DFT results

r2SCAN+rVV10 run on cesium vanadium phosphide Cs6VP4 (space group P63mc, #186) finished: DOS at E_F = 0.58 per eV per atom
DFT-r2SCAN run on intermetallic Ca4MgGa3 (space group P4/mmm, #123) finished: number of 4s electrons per gallium atom in filled states = 1.6, occupied Ga 4s band centre relative to E_F = -5.76 eV, number of 4p electrons per gallium atom in filled states = 3.0, occupied Ga 4p band centre relative to E_F = -1.36 eV
DFT-r2SCAN run on TiV3Ge2C2 (space group P3m1) finished: d_NN(V–C) = 2.04 Å, d_NN(Ti–C) = 2.10 Å, d_NN(V–Ge) = 2.60 Å
DFT-r2SCAN run on CsIrO4 (space group C2/c) finished: density of states effective mass for electrons = 16 m_e, 300 K effective density of conduction-band states N_C = 1.7e+21 per cm³, energy offset of the second conduction band from the first = 0.00 eV, hole effective mass = 2.2 m_e, hole DOS effective mass = 11 m_e, effective DOS N_v (T = 300 K) = 9.3e+20 per cm³
DFT-r2SCAN run on intermetallic Y2Co2Sn (space group Cmmm, #65) finished: stiffness coefficient c11 = 124 GPa, stiffness coefficient c12 = 54.4 GPa, stiffness coefficient c13 = 70.1 GPa, stiffness coefficient c22 = 136 GPa, stiffness coefficient c23 = 51.5 GPa, stiffness coefficient c33 = 119 GPa
r2SCAN+rVV10 run on Rb3LaEr2Te6 (space group C2/m) (remark: 4f levels left out) finished: calculated energy gap = 1.7 eV
DFT-r2SCAN run on NbPd2Ge3 (space group Pmc21) finished: number of 4d electrons per niobium atom in filled states = 4.5, occupied Nb 4d band centre relative to E_F = -2.25 eV, number of 4d electrons per palladium atom in filled states = 9.2, occupied Pd 4d band centre relative to E_F = -3.58 eV, number of 4s electrons per germanium atom in filled states = 1.4, occupied Ge 4s band centre relative to E_F = -8.70 eV
r2SCAN+rVV10 run on intermetallic Sr6PtBi2 (space group P-62m, #189) finished: net magnetic moment μ = 0.1 μB/atom